Compound & Symmetry & System & Functional & Remark & Result \\
\hline
cesium iridium palladium oxide (Cs$_{2}$IrPdO$_{6}$) & P-3m1 & $\mathrm{H_{i}}^{×}$ defect, 30 atoms per supercell & DFT-PBEsol & not the ground state & total spin moment m$_{s}$ of the cell 8 Bohr magnetons; largest local magnetic moment (spin contribution) 1.110 Bohr magnetons \\
V$_{2}$Si$_{2}$O$_{7}$ & Fd-3m & - & r²SCAN+D3(BJ)-ATM & - & largest local magnetic moment (spin contribution) 1.568 Bohr magnetons \\
calcium titanium palladium antimonide (Ca$_{2}$TiPd$_{3}$Sb$_{4}$) & P-4m2 & $\mathrm{Ca_{Sb}}^{×}$ defect (site 3 of 3), 30 atoms per supercell & DFT (r2SCAN) & - & avg. 1NN radial relaxation around the defect (+ outward, − inward) 0.232 Å; maximum host-atom displacement Δr$_{max}$ 0.422 Å \\
InAuSb2 & P3m1 & (11-20) surface, 8.6 Å film & r²SCAN+D4 & doubtful & work function φ 4.5 eV \\
Pt-Zn-Ga compound Pt$_{2}$ZnGa$_{2}$ & - & (100)-cut slab, slab thickness of about 14 Å, indexed in the ordered cell, Ga atoms nearest the surface replaced with Sn & hybrid DFT (HSE06) & - & DOS within ~0.2 eV of E$_{F}$ 0.225 states/eV per atom \\
HgZn6S5Se2 & Cm & N substituting for S (site 1 of 5), 1 in 15 & DFT-PBEsol & doubtful: it relaxed to a cell whose proportions differ from the given one's by over 8% & energy of substitution 2.8 eV \\
Ti-Fe-Al compound Ti$_{3}$Fe$_{2}$Al & P4/mmm & (101) surface plane, 8.3 Å slab & DFT-PBEsol & - & γ$_{surf}$ 2.5 J m-2 \\
Mo-Pt compound MoPt$_{2}$ & - & (001)-cut slab, about 12 Å thick, with gold in place of the outermost platinum & WC & - & calculated bandgap 0.0 eV \\
ordered Hf$_{0.5}$Ti$_{0.5}$N & R3m & $\mathrm{B_{i}}^{×}$ defect, 28-site supercell, all Δμ = 0 relative to the elemental phases & hybrid DFT (HSE06) & doubtful: it includes the strain energy of another functional's geometry & E$_{f}$ 1.5 eV \\
Rh3NiAl6 & P3m1 & (11-20) surface, 4.1 Å film & DFT-PBEsol & - & γ$_{surf}$ 1.8 J m-2 \\
TaNbRu4Co2 & P4/mmm & neutral Ta-on-Nb antisite, 32-atom cell, from the pure elements & MACE-MPA-0 (machine-learned potential) & - & E$_{f}$ -0.3 eV \\
MnP-type PdSi & Pnma & Ge substituting for Pd, 1 in 16 & DFT (r2SCAN) & - & DOS within ~0.4 eV of E$_{F}$ 0.312 states/eV per atom \\
ordered Hf$_{0.5}$Ti$_{0.5}$SSe & P2/m & $\mathrm{Se_{S}}^{×}$ defect, 24 atoms per supercell & DFT (LDA) & - & DOS within ~0.4 eV of E$_{F}$ 0.243 states/eV per atom \\
MnAsS4 & - & neutral As-on-S antisite (next to 1 As and 2 Mn) in a sheet, 36-atom cell & DFT (r2SCAN) & - & DOS within ~0.4 eV of E$_{F}$ 0.186 states/eV per atom; spin polarization near the Fermi level -15.78 %; total spin moment m$_{s}$ of the cell 13.62 Bohr magnetons; largest local magnetic moment (spin contribution) 2.957 Bohr magnetons \\
cerium iridium germanide (CeIrGe$_{3}$) & I4mm & $\mathrm{Al_{Ge}}$ defect (4-fold site), sublattice concentration 1/15 & DFT-PBEsol & - & lattice parameter a 4.351 Å; c 10.05 Å; average nearest-neighbor distance at the 4-coordinate dopant site 2.566 Å; change in cell volume per atom -0.142 % \\
HfTi4MoN6 & C2/m & neutral Hf-on-Ti antisite (site 2 of 2), 36-atom cell, from the pure elements & DFT-PBEsol & - & E$_{f}$ 0.2 eV \\
Mo-Pt-Cu compound MoPt$_{2}$Cu & Cmmm & - & DFT (r2SCAN) & - & average volume per atom 14 Å3/atom \\
ordered W$_{0.25}$Mo$_{0.75}$S$_{1.5}$Se$_{0.5}$ & Imm2 & $\mathrm{Vac_{Se}}^{×}$ defect, 24 atoms per supercell & HSE06+D3(BJ) & - & calculated max. energy gap near E$_{F}$ 0.903 eV; calculated HOMO-LUMO gap 0.903 eV \\
ordered Zr$_{0.75}$Ti$_{0.25}$N & Cmmm & $\mathrm{Vac_{Ti}}^{×}$ defect, 32-site supercell, all Δμ = 0 relative to the elemental phases & PET-OMat-S (machine-learned potential) & - & E$_{f}$ 2.6 eV \\
Hf2AsP & R3m & - & DFT-PBEsol & - & K$_{0}$ 145 GPa \\
sodium thallium niobium oxide (Na$_{2}$TlNbO$_{4}$) & I-42m & $\mathrm{Ne_{i}}^{×}$ defect, 32 atoms per supercell & TM & - & absorption edge at α = 10 μm⁻¹ 3.572 eV; reflectance (589 nm) 13.85 %; n at 589 nm 2.185; absorption index k at 589 nm 0.000; n at 193 nm 2.143; absorption index k at 193 nm 1.208 \\
Mg-Sn-Bi compound Mg$_{6}$Sn$_{5}$Bi & Immm & (001) surface plane, 7.2 Å slab & hybrid DFT (HSE06) & doubtful & work function φ 4.1 eV \\
ordered Mg$_{0.25}$Zn$_{0.625}$Cd$_{0.125}$Se & P-42m & middle impurity pair & PET-OMAD-S (machine-learned potential) & - & E$_{int}$ of the pair (< 0 for attraction) -0.041 eV \\
NaPbIrH6 & F-43m & Mn substituting for Ir, 1 in 4 & hybrid DFT (HSE06) & - & calculated HOMO-LUMO gap 1.605 eV; total spin moment m$_{s}$ of the cell 2 Bohr magnetons; largest local magnetic moment (spin contribution) 2.176 Bohr magnetons \\